Computed values

crystal & system & functional & remark & smallest bond length between Si of the adsorbate and Co of the surface [angstrom] & d$_{min}$(Si_ads-Si_surf) [angstrom] & d$_{max}$(Si-H) within the adsorbate [angstrom] & r(Si–Si) within the adsorbate [angstrom] \\
\hline
SiH$_{3}$SiH$_{2}$* on CoSi$_{2}$(111) (Si-terminated) with 9.0 Cl per nm² pre-adsorbed & supercell area of 1.12 nm² & rev-vdW-DF2 & the layer rearranges into a higher form than its reference, and a lower one may exist; an adsorbed state may be short-lived; may include a further rebuilding of the surface & 2.40 & 2.87 & 1.51 & 2.37 \\